Simulation summary

1. HfMo2N (space group P4/nmm): r²SCAN heat of formation -0.94 eV per atom
2. Cs<sub>2</sub>KBiCl<sub>6</sub> (space group P4<sub>2</sub>/m, tetragonal): r2SCAN+rVV10 heat of formation -1.96 eV per atom